First-principles data

Within optB88-vdW//rev-vdW-DF2, CHC adsorbed on Al/Co-terminated CoAl(110) (remark: the same calculation in rev-vdW-DF2 missed its lab check) is found to have a formation energy (against CH4(g) and H2(g)) of 2.46 eV.
Within RPBE//rev-vdW-DF2, CCCCC adsorbed on Al-terminated γ-TiAl(110) (remark: the same calculation in rev-vdW-DF2 missed its lab check) is found to have a formation energy (against CH4(g) and H2(g)) of 8.03 eV.
AlH* on Ru(0001) was studied in rev-vdW-DF2 (remark: this method missed its lab check), where its formation energy (against Al(s) and H2(g)) equals -1.24 eV.
Within r2SCAN+rVV10//rev-vdW-DF2, cyclo-C(CH2CH3)(O)CCHCHCHCH adsorbed on Mo(321) (remark: the same calculation in rev-vdW-DF2 missed its lab check) is found to have a formation energy (against CH4(g), H2O(g) and H2(g)) of 5.75 eV.
Cl on O's site in amorphous In-Ga oxide (In:Ga = 3:1) (at an O site originally bonded to Ga at 1.89 Å, Ga at 1.98 Å, In at 2.15 Å, In at 2.45 Å, Fermi level at the conduction band minimum, against ½Cl2 and ½O2) was studied in r²SCAN (remark: a learned potential made the glass; not checked against measurements; one site in one model), where its formation energy (charge +1) equals 1.85 eV.
an O vacancy near the interface of amorphous HfO2 on amorphous InGa3Zn2O8 (4.1 Å into the amorphous InGa3Zn2O8 from interface 1, at a site bonded to 1 Ga + 2 In, Fermi level at the VBM of amorphous InGa3Zn2O8, against O2 molecules) was studied in r²SCAN (remark: one site in one model; not checked against measurements), where its formation energy (charge +1) equals 1.94 eV and its formation energy (charge 0) equals 3.79 eV.
O_i defect in amorphous In-Ga-Zn oxide, cation ratio In:Ga:Zn = 1:4:1 (at a site where it rests at charge 0 as a peroxide ion, with O bonded to Ga at 1.96 Å, In at 2.28 Å, and O bonded to Ga at 1.97 Å, Ga at 2.11 Å, Fermi level at the conduction band minimum, against ½O2) was studied in HSE06 (relaxed in HSE06) (remark: a learned potential made the glass; not checked against measurements, and a related check on crystals missed; one site in one model), where its formation energy (charge 0) equals 0.77 eV, its formation energy (charge -1) equals 0.39 eV and its formation energy (charge -2) equals -1.31 eV.
SiHF2 adsorbed on Mo/Si-terminated tetragonal MoSi2(110) was studied in rev-vdW-DF2 (remark: this method missed its lab check), where its formation energy (against HF(g), SiH4(g) and H2(g)) equals -3.47 eV.